DFT-PBEsol gives a (110)-oriented surface of WIr2In in P4/mmm (16.1 Å film) a surface energy per unit area of 2.4 J m-2. DFT-HSE06 predicts that a (11-20)-oriented surface of CaY2Te3 in P-3m1 (4.4 Å film) (remark: doubtful: it includes the strain energy of another functional's geometry) has a surface energy per unit area of 0.6 J m-2. DFT-r2SCAN gives a (001)-oriented surface of Hf2CuSi4 in Cmcm (9.1 Å film) (remark: doubtful: it includes the strain energy of another functional's geometry) a surface energy per unit area of 1.9 J m-2. DFT-r2SCAN predicts that a (11-20)-oriented surface of Cu2AsCl in P3m1 (5.0 Å film) has a surface energy per unit area of 0.2 J m-2.